Calculated properties

With a mean-field microkinetic model on r2SCAN+rVV10//rev-vdW-DF2 (worse than guessing on published processes), we obtain for the thermal Co(tmeda)Cl2/H2O ALD process for Co on Co(0001) (doses: 10 Pa for 2 s then 100 Pa for 10 s, with 5 s purges, tmeda: tetramethylethylenediamine) (remark: this model missed its lab check; the model has no sink for the precursor's carbon, so any that stays limits growth; no growth of Co, with solid Co3O4 favoured; that may be false, as this functional puts deposition too far uphill) a net Co growth per cycle (100 °C) of 0.00 atoms/nm², a net Co growth per cycle (200 °C) of 0.00 atoms/nm², a net Co growth per cycle (300 °C) of 0.00 atoms/nm² and a net Co growth per cycle (400 °C) of 0.00 atoms/nm².